gamma-InSe, B atom occupying a Se lattice site, on the 3a site with 3 In neighbours at a mean 2.65 Å by DD-RSH-CAM -> r_min(B–In), charge state q = 0 2.26 Å, B displacement from the ideal lattice site, charge state 0 1.56 Å, r_min(B–In), charge state q = -1 2.23 Å, B displacement from the ideal lattice site, charge state -1 1.43 Å
zinc-blende InAs (space group F-43m), B on As's site by DFT-HSE06 (remark: this charge state isn't settled) -> r_min(B–In), charge state q = 0 2.26 Å, B displacement from the ideal lattice site, charge state 0 0.02 Å, r_min(B–In), charge state q = -1 2.27 Å, B displacement from the ideal lattice site, charge state -1 0.01 Å, r_min(B–In), charge state q = -2 2.26 Å, B displacement from the ideal lattice site, charge state -2 0.03 Å